[r2SCAN with semicore states] amorphous indium-zinc oxide (1:3 In:Zn), O atom (bonded to 1 In and 3 Zn at 1.91 to 2.11 Å), pristine, quenched model 3 (remark: such values missed their lab check; a learned potential made the glass): electric quadrupole coupling constant C_Q of the O-17 nucleus = 2.24 MHz